DFT results

Task: estimate the HSE06 result for lithium hydride (LiH) in R-3m (-2.4% biaxial strain in the (111) plane).
Answer: calculated largest gap near EF 3.970 eV and calculated ε(lowest unoccupied) − ε(highest occupied) 3.970 eV

In experiments on undoped TiO2 (anatase, I41/amd), the band gap is 3.2 eV.
Q: What does GGA-PBE give for a substitutional N impurity at the O site in anatase titanium dioxide (12.5% N doping, +2.4% biaxial strain in the (001) plane)?
A: The calculated largest gap near EF is 0.527 eV and the calculated ε(lowest unoccupied) − ε(highest occupied) is 0.278 eV.

Q: What does r²SCAN give for a substitutional As impurity at the Se site in a sheet of Mo2S2SeTe (doped with 25% arsenic)?
A: The calculated largest gap near EF is 1.139 eV and the calculated ε(lowest unoccupied) − ε(highest occupied) is 0.000 eV.

Task: estimate the PBEsol+D3 result for neutral Si on the Ge site in ordered Ge1.5Si1.5N4 in P-6 (28-atom supercell).
Answer: calculated largest gap near EF 3.272 eV and calculated ε(lowest unoccupied) − ε(highest occupied) 3.272 eV